Simulation summary

Ga in place of Ge or Si at the interface of Ti5Si3(0001) on Si0.5Ge0.5(111), 1.88×10¹⁴ per cm² by DFT (r2SCAN) (remark: another sort of site lies lower; an idealized interface; this method failed its lab check) -> ΔSBH for electrons (doped − undoped) 0.07 eV
Pt in place of Ti at the interface of TiGe2(010) on Ge(001), 1.24×10¹⁴ per cm² by hybrid DFT (HSE06) (remark: another sort of site lies lower; an idealized interface; the same calculation in r2SCAN failed its lab check) -> ΔSBH for electrons (doped − undoped) 0.03 eV
Y in place of Co at the interface of CoSi2(001) on Si(001), sevenfold, 0.84×10¹⁴ per cm² by DFT (r2SCAN) (remark: another sort of site lies lower; an idealized interface; this method failed its lab check) -> ΔSBH for electrons (doped − undoped) -0.19 eV
B substituting for Si at the type-A NiSi2(111)/Si(111) interface, sheet concentration of 1.95×10¹⁴ atoms/cm² by DFT (r2SCAN) (remark: the Fermi level reaches a band edge; a lone dopant may differ; an idealized interface; this method failed its lab check) -> ΔSBH for electrons (doped − undoped) 0.24 eV
As_(Ge,Si) at the C49-TiSi2(010)/Si0.5Ge0.5(001) interface, sheet concentration of 0.81×10¹⁴ atoms/cm² by DFT (r2SCAN) (remark: an idealized interface; this method failed its lab check) -> ΔSBH for electrons (doped − undoped) 0.05 eV
Zn_Ga at the Au(001)/GaAs(001) interface, sheet concentration of 1.56×10¹⁴ atoms/cm² by hybrid DFT (HSE06) (remark: a coarse k-mesh; an idealized interface; the same calculation in r2SCAN failed its lab check on Si and Ge) -> ΔSBH for electrons (doped − undoped) 0.08 eV
Pt(110)/β-Ga2O3(100) interface with Mg on the Ga site, sheet concentration of 1.89×10¹⁴ atoms/cm² by DFT (r2SCAN) (remark: a lone dopant may differ; an idealized interface; this method failed its lab check on Si and Ge) -> ΔSBH for electrons (doped − undoped) 0.58 eV
C in place of Si at the interface of WSi2(110) on Si(111), 1.95×10¹⁴ per cm² by hybrid DFT (HSE06) (remark: a lone dopant may differ; an idealized interface; the same calculation in r2SCAN failed its lab check) -> ΔSBH for electrons (doped − undoped) 0.44 eV
B_(Ge,Si) at the C49-TiSi2(010)/Si0.5Ge0.5(001) interface, sheet concentration of 1.62×10¹⁴ atoms/cm² by DFT (r2SCAN) (remark: another sort of site lies lower; the Fermi level reaches a band edge; an idealized interface; this method failed its lab check) -> ΔSBH for electrons (doped − undoped) 0.32 eV
Pt_Co at the CoSi2(001)/Si0.5Ge0.5(001) interface, sheet concentration of 1.62×10¹⁴ atoms/cm² by DFT (r2SCAN) (remark: an idealized interface; this method failed its lab check) -> ΔSBH for electrons (doped − undoped) -0.12 eV
(101)-oriented NiGe contact on (111)-oriented germanium, with sulfur substituted for germanium at the interface, sheet concentration of 1.79×10¹⁴ atoms/cm² by hybrid DFT (HSE06) (remark: a coarse k-mesh; an idealized interface; the same calculation in r2SCAN failed its lab check) -> ΔSBH for electrons (doped − undoped) -0.10 eV
(010)-oriented ZrSi2 contact on (001)-oriented silicon, with germanium substituted for silicon at the interface, sheet concentration of 0.42×10¹⁴ atoms/cm² by DFT (r2SCAN) (remark: an idealized interface; this method failed its lab check) -> ΔSBH for electrons (doped − undoped) 0.00 eV
(111)-oriented TiSi contact on (001)-oriented silicon, with boron substituted for silicon at the interface, sheet concentration of 0.56×10¹⁴ atoms/cm² by DFT (r2SCAN) (remark: an idealized interface; this method failed its lab check) -> ΔSBH for electrons (doped − undoped) 0.02 eV
substitutional As on the Si site at the C49-TiSi2(021)/Si(110) interface, sheet concentration of 1.19×10¹⁴ atoms/cm² by hybrid DFT (HSE06) (remark: an idealized interface; the same calculation in r2SCAN failed its lab check) -> ΔSBH for electrons (doped − undoped) -0.14 eV
(101)-oriented NiGe contact on (111)-oriented germanium, with phosphorus substituted for germanium at the interface, sheet concentration of 1.79×10¹⁴ atoms/cm² by hybrid DFT (HSE06) (remark: a coarse k-mesh; an idealized interface; the same calculation in r2SCAN failed its lab check) -> ΔSBH for electrons (doped − undoped) 0.08 eV
Cl interstitial at the NiGe(101)/Ge(111) interface, sheet concentration of 0.9×10¹⁴ atoms/cm² by DFT (r2SCAN) (remark: another sort of site lies lower; the Fermi level reaches a band edge; an idealized interface; this method failed its lab check) -> ΔSBH for electrons (doped − undoped) 0.08 eV
(212)-oriented NiGe contact on (001)-oriented germanium, with antimony substituted for germanium at the interface, sheet concentration of 0.78×10¹⁴ atoms/cm² by DFT (r2SCAN) (remark: the Fermi level reaches a band edge; an idealized interface; this method failed its lab check) -> ΔSBH for electrons (doped − undoped) -0.05 eV
P in place of Si at the interface of ScSi(010) on Si(001), 0.42×10¹⁴ per cm² by DFT (r2SCAN) (remark: the Fermi level reaches a band edge; an idealized interface; this method failed its lab check) -> ΔSBH for electrons (doped − undoped) 0.00 eV
substitutional In on the Si site at the C49-TiSi2(010)/Si(001) interface, sheet concentration of 1.69×10¹⁴ atoms/cm² by DFT (r2SCAN) (remark: a nearly equal site gives another shift; an idealized interface; this method failed its lab check) -> ΔSBH for electrons (doped − undoped) 0.16 eV
Se_As at the Pd(001)/GaAs(001) interface, sheet concentration of 1.56×10¹⁴ atoms/cm² by hybrid DFT (HSE06) (remark: a coarse k-mesh; a lone dopant may differ; an idealized interface; the same calculation in r2SCAN failed its lab check on Si and Ge) -> ΔSBH for electrons (doped − undoped) -0.22 eV
(010)-oriented ZrSi2 contact on (001)-oriented silicon, with gallium substituted for silicon at the interface, sheet concentration of 1.69×10¹⁴ atoms/cm² by hybrid DFT (HSE06) (remark: a lone dopant may differ; an idealized interface; the same calculation in r2SCAN failed its lab check) -> ΔSBH for electrons (doped − undoped) 0.04 eV
(10-11)-oriented Ti5Si3 contact on (001)-oriented silicon, with sulfur substituted for silicon at the interface, sheet concentration of 0.56×10¹⁴ atoms/cm² by DFT (r2SCAN) (remark: another sort of site lies lower; an idealized interface; this method failed its lab check) -> ΔSBH for electrons (doped − undoped) -0.01 eV
interstitial F at the Mo(110)/4H-SiC(0001) interface, sheet concentration of 1.22×10¹⁴ atoms/cm² by hybrid DFT (HSE06) (remark: another sort of site lies lower; a lone dopant may differ; an idealized interface; the same calculation in r2SCAN failed its lab check on Si and Ge) -> ΔSBH for electrons (doped − undoped) -0.15 eV
substitutional Sb on the Si site at the C49-TiSi2(021)/Si(110) interface, sheet concentration of 0.6×10¹⁴ atoms/cm² by DFT (r2SCAN) (remark: an idealized interface; this method failed its lab check) -> ΔSBH for electrons (doped − undoped) -0.06 eV